DFT results

- MAX-phase Ti2GaC, DFT-r2SCAN optimised crystal structure: LAK + Boltzmann transport with a constant relaxation time (remark: the same calculation in r2SCAN missed its lab check on Hall coefficients for a constant mean free path; the mean Hall coefficient's sign depends on the scattering that is assumed; so anisotropic that a polycrystal's value can lie far from the mean) ordinary weak-field Hall coefficient at 295 K (negative if electron-like) (field along a) -4.12 ×10⁻¹⁰ m³/C, ordinary weak-field Hall coefficient at 295 K (negative if electron-like) (field along c) 0.784 ×10⁻¹⁰ m³/C, ordinary weak-field Hall coefficient at 295 K (negative if electron-like) (averaged over directions) -2.48 ×10⁻¹⁰ m³/C
- tetragonal BaCu2Sb2 (space group No. 129), DFT-r2SCAN optimised crystal structure: r²SCAN + Boltzmann transport with a constant mean free path (remark: this method missed its lab check; so anisotropic that a polycrystal's value can lie far from the mean) ordinary weak-field Hall coefficient at 295 K (negative if electron-like) (field along a) 7.41 ×10⁻¹⁰ m³/C, ordinary weak-field Hall coefficient at 295 K (negative if electron-like) (field along c) 2.19 ×10⁻¹⁰ m³/C, ordinary weak-field Hall coefficient at 295 K (negative if electron-like) (averaged over directions) 5.67 ×10⁻¹⁰ m³/C